{"formula": "Ga8PAs4Sb3", "sg": "Cm", "case": "neutral Sb-on-Ga antisite (site 5 of 8), 32-atom cell", "xc": "r²SCAN+D3(BJ)-ATM", "net spin moment of the cell [μB]": 0.048, "largest spin moment on one atom [μB]": 0.009}
{"formula": "monoclinic TiZr2S4Se2", "sg": "Cm", "case": "freestanding sheet, 1 layer", "xc": "r²SCAN+D3(BJ)", "remark": "doubtful", "hole mass (harmonic mean over directions) [m_e]": 0.212}
{"formula": "orthorhombic NiPdCo3(010) slab", "sg": "Cmcm", "case": "11.2 Å film", "xc": "r²SCAN+rVV10", "density of states within about 0.2 eV of the Fermi level [states/eV per atom]": 0.749, "spin polarisation near the Fermi level [%]": -62.07, "largest spin moment on one atom [μB]": 2.026}
{"formula": "tetragonal CuAu2(001) slab", "sg": "I4/mmm", "case": "5.7 Å film", "xc": "r²SCAN+rVV10", "work function [eV]": 5.00}
{"formula": "rhombohedral AlCrF6(11-20) slab", "sg": "R-3", "case": "9.9 Å film", "xc": "r²SCAN+rVV10", "calculated band gap [eV]": 2.16}
{"formula": "cubic MnWTa2(110) slab", "sg": "Fm-3m", "case": "6.6 Å film", "xc": "DFT-HSE06", "density of states within about 0.2 eV of the Fermi level [states/eV per atom]": 0.610, "spin polarisation near the Fermi level [%]": -34.67, "largest spin moment on one atom [μB]": 3.846}
{"formula": "tetragonal Sn5GaMg4(110) slab", "sg": "P4/mmm", "case": "7.1 Å film", "xc": "DFT-PBEsol", "surface energy [J/m²]": 0.57}
{"formula": "tetragonal Pt2HfMgSb2(110) slab", "sg": "I-42d", "case": "11.1 Å film", "xc": "HISS", "remark": "doubtful: it includes the strain energy of another functional's geometry", "surface energy [J/m²]": 1.43}
{"formula": "Mn2Fe3Pt2Ni3", "sg": "P4mm", "case": "(110) surface, 7.3 Å film", "xc": "DFT-r2SCAN", "remark": "not the ground state", "mean distance to the nearest neighbour [Å]": 2.485, "distance between the film's outermost nuclei [Å]": 6.475, "shortest distance between two atoms [Å]": 2.267}
{"formula": "tetragonal Zr3Hf2C2N3", "sg": "I4/mmm", "xc": "N12", "remark": "doubtful: it includes the strain energy of another functional's geometry", "formation energy [eV per atom]": -1.42}
{"formula": "Sc2Pt4ZnSi3", "sg": "P-4m2", "case": "neutral Pt interstitial, 30-atom cell, from the pure elements", "xc": "vdW-DF3-opt2", "remark": "doubtful: it includes the strain energy of another functional's geometry", "formation energy [eV]": 0.24}
{"formula": "rhombohedral Sc2CF2", "sg": "R-3m", "case": "freestanding sheet, 3 layers", "xc": "HSE06+D3", "calculated band gap [eV]": 1.91}
{"formula": "tetragonal CuAu3Hf2", "sg": "P4mm", "xc": "PET-MAD-S 1.6 (machine-learned potential)", "shear modulus (Hill average) [GPa]": 30.76, "Young's modulus (Hill average) [GPa]": 86.21, "elastic constant C11 [GPa]": 151.8, "elastic constant C12 [GPa]": 145.6, "elastic constant C13 [GPa]": 119.8, "elastic constant C33 [GPa]": 258.2}
{"formula": "2H-NiBaO3", "case": "Br_O, 8.33% Br", "xc": "GW (G0W0 from r²SCAN)", "calculated widest gap near the Fermi level [eV]": 2.130, "calculated gap between filled and empty levels [eV]": 2.130}
{"formula": "cubic AuYBa2O6", "sg": "Fm-3m", "case": "Y_Au^{0}, 40-atom cell, from the pure elements", "xc": "mBEEF", "remark": "doubtful: it includes the strain energy of another functional's geometry", "formation energy [eV]": -5.32}
{"formula": "monoclinic GaIn5As3Sb3", "sg": "Cm", "case": "V_In^{0} (site 1 of 5), 36-atom cell, from the pure elements", "xc": "DFT-r2SCAN", "remark": "doubtful", "formation energy [eV]": 2.62}
{"formula": "monoclinic Al3GaP2Sb2(010) slab", "sg": "Cm", "case": "4.1 Å film", "xc": "TM", "calculated band gap [eV]": 1.77}
{"formula": "tetragonal RhRuHf2", "sg": "P4/mmm", "xc": "DFT-HSE06", "density of states within about 0.2 eV of the Fermi level [states/eV per atom]": 0.443, "mean Fermi velocity [10⁵ m/s]": 6.558}
{"formula": "L12 Pt3Ti", "case": "Sc_Pt, 3.7% Sc", "xc": "OFR2", "density of states within about 0.4 eV of the Fermi level [states/eV per atom]": 0.722}
{"formula": "La2AgAl7", "sg": "P-4m2", "xc": "DFT-r2SCAN", "density of states within about 0.4 eV of the Fermi level [states/eV per atom]": 0.328}
{"formula": "cubic Mg4Se3O", "sg": "Pm-3m", "xc": "ωB97X", "onset of strong absorption (10 per μm) [eV]": 8.521, "reflectance at 589 nm [%]": 9.754, "refractive index at 589 nm": 1.908, "extinction coefficient at 589 nm": 0.000, "refractive index at 193 nm": 2.161, "extinction coefficient at 193 nm": 0.000}
{"formula": "tetragonal Zn5Ag4Hf(110) slab", "sg": "P4/mmm", "case": "8.7 Å film", "xc": "DFT-PBEsol", "remark": "doubtful", "density of states within about 0.2 eV of the Fermi level [states/eV per atom]": 0.466}
{"formula": "FeCoPtNi", "sg": "I-4m2", "case": "(100) surface, 7.3 Å film", "xc": "MS-B86bl", "remark": "doubtful: it includes the strain energy of another functional's geometry", "surface energy [J/m²]": 2.35}
{"formula": "trigonal Pd6BC", "sg": "P312", "xc": "DFT (LDA)", "density of states within about 0.4 eV of the Fermi level [states/eV per atom]": 0.427}